Calculated properties

ωB97M-V//ωB97X-D3(BJ) gives gaseous MoO2(acac)2 (name: bis(acetylacetonato)dioxomolybdenum) a C 2p contribution to the orbital from which the electron is removed in vertical ionisation of 59 %, an O 2p contribution to the orbital from which the electron is removed in vertical ionisation of 36 % and a root-mean-square (RMS) radius of the orbital from which the electron is removed in vertical ionization of 1.8 Å. PBEsol + Boltzmann transport with a constant relaxation time gives CdMo6S8 (cadmium molybdenum sulfide) [R-3] (crystal structure from r2SCAN) (remark: the same calculation in r2SCAN missed its lab check on Hall coefficients for a constant mean free path) an ordinary Hall coefficient R_0 at 295 K in a weak field parallel to a (negative for electron-like carriers) of 0.843 ×10⁻¹⁰ m³/C, a normal Hall coefficient at 295 K in a weak magnetic field parallel to c (negative for n-type conduction) of -9.67 ×10⁻¹⁰ m³/C and a 295 K ordinary Hall coeff. (low field, avg. over directions, − for electrons, + for holes) of -2.66 ×10⁻¹⁰ m³/C. LAK on r²SCAN geometries predicts that an O atom (bonded to 3 In and 1 Zn; to 2 In and 1 Zn without the defect; 3.59 Å from the defect) at an O vacancy (charge +2; the missing O was bonded to 4 In; nearest metals In at 2.4 Å, In at 2.6 Å, In at 2.6 Å, In at 2.7 Å and Ga at 3.8 Å) in In-Ga-Zn oxide (amorphous, 3:2:1 metal atomic ratio) (remark: such values missed their lab check; a learned potential made the glass) has a ¹⁷O quadrupole coupling C_Q (eQV_zz/h) of 2.95 MHz. r²SCAN predicts that InAs [F-43m] (in tension along [100], other stresses relaxed) (remark: on a k-mesh that may miss the band edges) has a calculated bandgap under a tensile strain of 27.5% of 0.00 eV, a calculated bandgap under a tensile strain of 30% of 0.00 eV, a calculated bandgap under a tensile strain of 32.5% of 0.00 eV, a calculated bandgap under a tensile strain of 35% of 0.00 eV and a calculated bandgap under a tensile strain of 37.5% of 0.00 eV. HSE06-D3(BJ)//r²SCAN+rVV10 gives the etch step (*Si)GeHF2 → *SiH + GeF2(g) (GeF2 leaving) on mono-H-terminated Si(111), one H per top-layer Si (1.15 nm² supercell) (remark: r2SCAN+rVV10 missed its lab check on barriers) a ΔE‡ of 1.92 eV and a reverse activation energy from the adsorbed products of 1.47 eV. r²SCAN predicts that Lu,Ta-codoped polar orthorhombic Hf0.5Zr0.5O2 (Pca2₁) with 6.25% Lu and 6.25% Ta on the cation sites (fully relaxed, one Hf14Zr14Lu2Ta2O64 SQS, uniform shift-across (SA) switching path through Pbcm, O passing through the cation planes) (remark: the same calculation in r2SCAN+rVV10 missed its lab check; real films switch at far lower fields) has an intrinsic coercive field for forward switching, from the steepest slope of the energy path of 17.0 MV/cm and an E_c,int from the path's maximum slope, backward direction of 16.9 MV/cm. r²SCAN+rVV10//rev-vdW-DF2 gives the decomposition of Al(N(CH3)2)2Br* to Al(N(CH3)2)Br* and N(CH3)2* on the Al/Sc-terminated (111) surface of Al3Sc (remark: the same calculation in rev-vdW-DF2 missed its lab check) an activation energy (E_a) relative to the adsorbed reactant state of 0.68 eV and an E_a,app (from the gas-phase reactant) of -1.57 eV. HSE06 gives Fe-doped wurtzite AlN with Fe on 4.17% of cation sites (zero pressure, one Al46Fe2N48 SQS) (remark: the same calculation in r2SCAN+rVV10 missed its lab check) an electromechanical coupling coefficient k_t² of 6.7 %. B2GP-PLYP-D3(BJ)//ωB97X-D3(BJ) predicts that the gas-phase ion-pair formation e⁻ + MoCpBr2 → MoBr2⁻ + Cp⁺ + e⁻ (remark: not checked against measurements) has a 0 K thermochemical threshold energy of 9.64 eV. RPBE//rev-vdW-DF2 predicts that decomposition of adsorbed CCHCHCC to adsorbed CCHCHC and adsorbed atomic carbon on the Ru(10-11) surface has an activation energy (E_a) relative to the adsorbed reactant state of 0.91 eV. rev-vdW-DF2 gives atomic Cl adsorbed on Al/Ni-terminated NiAl(110) precovered with 8.5 Cl per nm² (supercell area of 0.94 nm²) a q_ads (Bader) of -0.63 e, a change in surface work function after adsorption of 0.53 eV and a maximum harmonic vibrational wavenumber of the adsorbate of 240 1/cm. PBEsol ΔSCF on r²SCAN geometries predicts that a nearest-neighbor Al_Si–O_N pair in beta-trisilicon tetranitride (charge 0, on the N site with 3 Si at 1.73 Å, atom: N with 2 Si at 1.69 to 1.70 Å and 1 Al at 1.81 Å, 1.8 Å from the defect) (remark: such values missed their lab check) has a N 1s core-level shift relative to the same site in the perfect crystal of -0.72 eV and a ΔE_B(N 1s) relative to the perfect-crystal N site average of -0.63 eV. ωB97M-V//ωB97X-D3(BJ) gives dissociative electron attachment to gas-phase SiF3(NCO) yielding F⁻ and SiF2(NCO) (remark: not checked against measurements) a 0 K thermochemical threshold energy of 3.69 eV. LAK on r²SCAN geometries predicts that a Ga atom (bonded to 4 O; 3.99 Å from the defect) at an O vacancy holding one H (charge -1; as H on metal; the missing O was bonded to 1 Ga and 2 Zn; nearest metals Ga at 1.9 Å, Zn at 2.0 Å, Zn at 2.5 Å, Zn at 3.5 Å and Zn at 3.6 Å) in amorphous In-Ga-Zn oxide (In:Ga:Zn = 1:1:4) (remark: such values missed their lab check; a learned potential made the glass; metals trap two of the electrons, and in HSE06 such forms are almost never as stable as charge +1; includes a lasting rearrangement of the glass) has a ⁷¹Ga quadrupolar coupling constant C_Q of 10.1 MHz. HSE06 gives Sn on Hf's site in monoclinic HfO2 [P21/c] (charge +1, spin 1/2, about C1 symmetry, nucleus: Hf with 7 O at 2.03 to 2.21 Å, 2.17 Å from the atom with the most spin) an atomic spin population (Voronoi partitioning) of -0.013 electrons, a net p-electron spin within the atom's projector augmented-wave sphere of -0.001 electrons and a d-orbital spin population in the atom's PAW sphere of -0.012 electrons. scalar-relativistic CCSD(T) predicts that a free pair of neutral vanadium and rhodium atoms (lowest-lying state found, measured from the free-atom dissociation limit) (remark: not checked against measurements; less sure, as one determinant describes the pair poorly) has an interatomic potential at 0.6 Å of 972.7 eV, an interatomic potential at 1.4 Å of 8.569 eV, an interatomic potential at 1.5 Å of 2.711 eV, an interatomic potential at 1.6 Å of -0.577 eV and an interatomic potential at 1.8 Å of -3.125 eV.